Simulation summary

Formula  Space group  Theory  Computed smallest direct gap [eV]
Se2Te  C2  BLYP+D3  0.492